First-principles data

## VPt2 on top of InGaAs2(001)
r2SCAN with HSE06 band edges results
remark: this method failed its lab check
electron injection barrier: 0.10 eV
hole injection barrier: 0.42 eV

## ReSi on top of Si(111)
r2SCAN with HSE06 band edges results
electron injection barrier: 0.40 eV
hole injection barrier: 0.72 eV

## PtSn2 on top of F-terminated diamond(111)
r2SCAN with HSE06 band edges results
remark: this method failed its lab check
electron injection barrier: 0.79 eV
hole injection barrier: 4.51 eV

## tetragonal CrO2(100)/triclinic HfZrO4(110) [baddeleyite (110)]
r2SCAN+rVV10 with HSE06 band edges results
remark: this method failed a lab check: a barrier's change between two metals on one substrate
electron injection barrier: 3.92 eV
hole injection barrier: 1.45 eV

## MgPd on top of 3C-SiC(100)
r2SCAN with HSE06 band edges results
remark: this method failed its lab check
electron injection barrier: 0.72 eV
hole injection barrier: 1.50 eV

## Y2Au on SiGe(110)
r2SCAN with HSE06 band edges results
remark: this method failed its lab check
electron injection barrier: 0.53 eV
hole injection barrier: 0.50 eV

## rutile-type IrO2(110)/orthorhombic perovskite BaTiO3(100)
r2SCAN+rVV10 with HSE06 band edges results
remark: this method failed a lab check: a barrier's change between two metals on one substrate
electron injection barrier: 1.40 eV
hole injection barrier: 2.11 eV

## CoSb on 3C-SiC(001)
r2SCAN with HSE06 band edges results
remark: this method failed its lab check
electron injection barrier: 0.50 eV
hole injection barrier: 1.72 eV